First-principles data

## an extra Zn atom in amorphous MgSiO3, charge +2, mean over cells' lowest sites
DFT-r2SCAN results
remark: this method missed its lab check; a learned potential made the glass
distance from Zn to its nearest atom: 1.88 Å

## Ge(001)-(2×1), bare except at the reaction site, reaction SiH3* → SiH2* + H* (decomposition of an adsorbed fragment; the group's H moves to a surface Ge atom that is three or more bonds from its site, and its Si atom bonds to a surface Ge atom that is two bonds from its site) at the two atoms of one dimer (Ge-SiH3 and Sn-H), in-plane supercell area 2.56 nm²
RPBE//r²SCAN+rVV10 results
remark: r2SCAN+rVV10 missed its lab check on barriers; a bare dimer is flat rather than buckled in some state; a spin crossing wasn't calculated; a structure isn't fully relaxed
activation barrier: 1.44 eV
reverse barrier: 0.79 eV

## a bilayer of GaSe-type GaInS2 (S-Ga-In-S from the bottom) on ZrS2 midway between AbC AccA and AbC BaaB stacking, sites lettered from the bottom, anions in capitals, strained to a common lattice
r²SCAN+rVV10 results
remark: not checked against measurements
energy relative to AbC AccA stacking: 18.76 meV per unit cell
interlayer spacing between the facing atomic planes: 3.205 Å
electrostatic potential step (vacuum above minus below): -392.9 mV

## zinc blende InP, gold on the indium site (Au_In), charge -2, atom: P with 1 Au at 2.42 Å and 3 In at 2.52 Å, 2.4 Å from the defect
DFT-r2SCAN results
Bader charge of P (ground state): -0.61 e
change in the Bader charge of P (from the perfect crystal): 0.21 e

## initially bare α-MoO3(010) slab carrying 5.4 adsorbed HF per nm², 1.29 nm² slab cell
r²SCAN+rVV10 results
remark: a rebuilt layer, which a real surface needn't reach; the slab may be too thin
mean Bader charge (added F bonded to 1 Mo): -0.63 e
mean F-Mo bond length (added F bonded to 1 Mo): 1.880 Å

## Pb2ZrTiO6 (R3m), iridium on the titanium site (Ir_Ti)
DFT-HSE06 results
remark: spin-orbit coupling matters here, and is left out; less sure for a partly filled d or f shell; a charge may not be stable; the host's gap is unsure
transition level above valence band (+3/+2): 0.00 eV
transition level below conduction band (+3/+2): 3.92 eV

## orthorhombic antipolar ZrO2 (space group No. 61, Pbca) containing aluminum on 12.5% of its cation sites and charge-balancing oxygen vacancies on 3.12% of its O sites, Zr28Al4O62 SQS supercell, one configuration, matched to the polar phase's (001) plane at -2% biaxial strain, own lowest-energy orientation
HSE06 on r²SCAN+rVV10 geometries results
remark: not checked against measurements
calculated band gap (counting any defect levels): 5.06 eV

## WO3 (P21/c), Mo on W's site
DD-RSH-CAM results
remark: this charge state isn't settled
distance from the Mo atom to its nearest neighbour, O (charge +2): 1.71 Å
displacement of the Mo atom from the lattice site (charge +2): 0.44 Å